First-principles data

* In2Zr4N [I4_1/amd, No. 141]: DFT-r2SCAN average interband ε₂ between 800 and 2500 nm 33
* IrCs4H6 [R-3c, No. 167]: r2SCAN+rVV10 average interband ε₂ between 800 and 2500 nm 1.8
* Os2CaP2 [I4/mmm, No. 139]: DFT-r2SCAN average interband ε₂ between 800 and 2500 nm 15
* Zn2Ru2LaC [P4/mmm, No. 123]: DFT-r2SCAN average interband ε₂ between 800 and 2500 nm 30
* CrB-type NiZr: DFT-r2SCAN average interband ε₂ between 800 and 2500 nm 43
* Ga3ZnTi4 [Fmmm, No. 69]: DFT-r2SCAN average interband ε₂ between 800 and 2500 nm 27
* Pt8W [I4/mmm, No. 139]: DFT-r2SCAN average interband ε₂ between 800 and 2500 nm 63
* AuPd3Ba2 [R-3m, No. 166]: DFT-r2SCAN average interband ε₂ between 800 and 2500 nm 20